First-principles data

Formula & Functional & Remark & log10 k$_f$(200 °C) in s⁻¹ & log10 k$_f$(300 °C) in s⁻¹ & log10 k$_f$(400 °C) in s⁻¹ & log10 of the reverse rate coefficient in s⁻¹ per surface site at 300 °C, for unit coverages of the reacting species \\
\hline
loss of one H atom from adsorbed CH$_3$N(CH$_3$)CH$_2$CHN(C)CH$_3$ to the Al/Co-terminated CoAl(110) surface, leaving CH$_3$N(CH$_2$)CH$_2$CHN(C)CH$_3$* and H* & harmonic transition-state theory on r²SCAN+rVV10//rev-vdW-DF2 & the same calculation in rev-vdW-DF2 missed its lab check on barriers; the slab's lower magnetic state isn't used & 8.5 & 9.3 & 9.9 & 3.4 \\